{"formula": "CaNi6", "sg": "I4/mmm", "xc": "DFT-r2SCAN", "largest atom-resolved magnetic moment [μ_B]": 0.67, "volume magnetization μ_0M [T]": 0.44, "abs(P(E_F)) [%]": 61, "energy of the lowest non-ferromagnetic order relative to the ferromagnetic state [meV per magnetic atom]": 30}